- BN in F-43m, Si on B's site next to a vacancy of N, charge 0, spin 1, about C3v symmetry, nucleus: B with 4 N at 1.56 to 1.58 Å, 4.66 Å from the atom with the most spin, mean of 3 alike: r2SCAN on HSE06 geometries (remark: in a test radical the isotropic part was over 25% off the all-electron value) ¹¹B Fermi contact term A_iso 3.27 MHz, ¹¹B anisotropic hyperfine constant b (A∥ = a + 2b) 0.53 MHz
- rock-salt magnesium oxide, pair made of a vacancy on the O sublattice and a B-for-Mg substitution, charge +2, spin 1/2, about Cs symmetry, nucleus: B with 3 O at 1.40 Å and 3 Mg at 2.44 to 2.45 Å, part of the defect, 4.87 Å from the atom with the most spin: DD-PBE0 on HSE06 geometries ¹¹B Fermi contact term A_iso -1.67 MHz, ¹¹B anisotropic hyperfine constant b (A∥ = a + 2b) 0.70 MHz, C_Q(¹¹B) 3.59 MHz, integrated spin magnetization in the atom's Voronoi volume 0.020 electrons
- wurtzite GaN in P63mc, B on Ga's site next to Mg on Ga's site, charge 0, spin 1/2, about C1 symmetry, nucleus: B with 3 N at 1.48 to 1.55 Å, part of the defect, 2.79 Å from the atom with the most spin: HSE06 (remark: in a test radical the isotropic part was over 25% off the all-electron value) ¹¹B Fermi contact term A_iso -0.68 MHz, ¹¹B anisotropic hyperfine constant b (A∥ = a + 2b) 0.67 MHz
- 2H-aluminum nitride, pair made of an Y-for-Al substitution and a B-for-Al substitution, charge -1, spin 1/2, about Cs symmetry, nucleus: B with 3 N at 1.52 to 1.59 Å and 2 Al at 2.38 to 2.39 Å, part of the defect and with the most spin: r2SCAN on HSE06 geometries (remark: in a test radical the isotropic part was over 25% off the all-electron value) ¹¹B Fermi contact term A_iso 113 MHz, ¹¹B anisotropic hyperfine constant b (A∥ = a + 2b) 31.9 MHz
- zircon-type hafnium silicate, pair made of antisite Si on the Hf sublattice and a B-for-Si substitution, charge -2, spin 1/2, about Cs symmetry, nucleus: B with 4 O at 1.46 to 1.54 Å, part of the defect, 2.41 Å from the atom with the most spin: r2SCAN on HSE06 geometries (remark: in a test radical the isotropic part was over 25% off the all-electron value) ¹¹B Fermi contact term A_iso -0.65 MHz, ¹¹B anisotropic hyperfine constant b (A∥ = a + 2b) 0.60 MHz